We ran PBE on InPb2Te [R-3m] and found that its crystallographic density D_x is 8.17 g/cm³, its energy relative to competing phases is 172 meV per atom, its crystal binding energy relative to isolated atoms is 2.69 eV per atom and its DOS at E_F is 0.49 per eV per atom. We ran LDA on NaMgRhH6 [F-43m] and found that its crystallographic density D_x is 3.48 g/cm³. We ran r2SCAN+rVV10 on cubic strontium chloride and found that its crystallographic density D_x is 3.14 g/cm³, its energy relative to competing phases is 9 meV per atom and its crystal binding energy relative to isolated atoms is 4.45 eV per atom. As measured, SrCl2 (Fm-3m) has a density of 3.05 g/cm³ (288 to 298 K) and a cohesive energy of 295.9 kcal/mol. We ran r2SCAN+rVV10 on SrBrCl3 [P21/m] (no spin) and found that its crystallographic density D_x is 2.98 g/cm³ and its crystal binding energy relative to isolated atoms is 3.21 eV per atom. We ran r2SCAN+rVV10 on BaAl2TeI6 [P1] and found that its crystallographic density D_x is 4.28 g/cm³, its energy relative to competing phases is 27 meV per atom and its crystal binding energy relative to isolated atoms is 3.20 eV per atom. We ran r2SCAN on Li3PtH4 [P-3m1] and found that its crystallographic density D_x is 5.47 g/cm³, its energy relative to competing phases is 72 meV per atom, its crystal binding energy relative to isolated atoms is 2.90 eV per atom and its DOS at E_F is 0.07 per eV per atom. We ran r2SCAN on potassium hexachlorotitanate (K2TiCl6) [I4/m] and found that its crystallographic density D_x is 2.36 g/cm³, its energy relative to competing phases is -67 meV per atom and its crystal binding energy relative to isolated atoms is 3.66 eV per atom. Experiment gives K2TiCl6 (Fm-3m) a density of 2.4 g/cm³ (298 K). When Al(SH)S [Pm] is calculated with r2SCAN+D4, the crystallographic density D_x is 1.96 g/cm³. When Ca2Pb5Sb [P4/mmm] is calculated with r2SCAN, the crystallographic density D_x is 8.72 g/cm³, the energy relative to competing phases is 74 meV per atom, the crystal binding energy relative to isolated atoms is 3.01 eV per atom and the DOS at E_F is 0.41 per eV per atom. When LaGaSb2 [C2221] is calculated with r2SCAN+rVV10, the crystallographic density D_x is 6.81 g/cm³, the energy relative to competing phases is 35 meV per atom, the crystal binding energy relative to isolated atoms is 4.04 eV per atom and the DOS at E_F is 0.23 per eV per atom. We ran r2SCAN on ScRuAs [P-62m] and found that its crystallographic density D_x is 7.57 g/cm³, its energy relative to competing phases is -1 meV per atom, its crystal binding energy relative to isolated atoms is 5.46 eV per atom and its DOS at E_F is 0.31 per eV per atom. When tetragonal barium yttrium tantalate is calculated with r2SCAN, the crystallographic density D_x is 7.05 g/cm³, the energy relative to competing phases is -85 meV per atom and the crystal binding energy relative to isolated atoms is 6.80 eV per atom.